Computed values

When B substituting for O in La5Si3O in P63/mcm (1 in 4) is calculated with HSE06, the energy of substitution is 6.8 eV.
When the (010) surface of scandium cobalt selenide (Sc₇Co₂Se₂) in Imm2, orthorhombic (film 6.9 angstroms in thickness) is calculated with optPBE-vdW (remark: doubtful: it includes the strain energy of another functional's geometry), the surface energy σ is 1.9 J/m2.
When the (110) surface of V3C in Cmcm (8.4 Å film) is calculated with HSE06, the computed energy band gap is 0.0 eV.
We ran HSE06 on indium gallium antimonide (InGa₃Sb₄) in Pm, monoclinic and found that its computed largest eigenvalue gap in the neighborhood of the Fermi level is 0.277 eV and its computed ε(lowest unoccupied) − ε(highest occupied) is 0.277 eV. Experiment gives Ga0.75In0.25Sb (alloy, F-43m) a band gap of 0.5 eV (polycrystal, 300 K, electrical and optical).
When an As atom occupying a Sn lattice site in Ca-Y-Sn compound CaYSn₂ in P4/mmm, tetragonal (1 out of 16) is calculated with r2SCAN+D3(BJ)-ATM+SOC (remark: doubtful: it includes the strain energy of another functional's geometry), the energy of substitution is -0.5 eV.
We ran r2SCAN+D3(BJ) on an Ag atom occupying a Sr lattice site in strontium zirconium titanium oxide (Sr₂ZrTiO₆) in C2/m, monoclinic (1 out of 6) and found that its total magnetization of the cell is 1 Bohr magnetons and its maximum spin magnetic moment on a single atom is 0.372 Bohr magnetons.
We ran r2SCAN on barium titanium indium oxide (Ba₃Ti₂InO₉) in P-3m1, trigonal and found that its length of lattice vector a is 5.768 Å and its unit cell dimension c is 7.086 Å.
We ran r2SCAN+rVV10 on an As atom occupying a Te lattice site (next to 1 In and 2 Sc) in scandium indium telluride (ScInTe₃) in Cc, monoclinic (1 out of 18) and found that its length of lattice vector a is 4.257 Å, its unit cell dimension b is 21.60 Å, its unit cell dimension c is 7.062 Å, its average nearest-neighbor distance at the 3-coordinate dopant site is 2.623 Å and its per-atom volume change ΔV/V_0 is -1.658 %.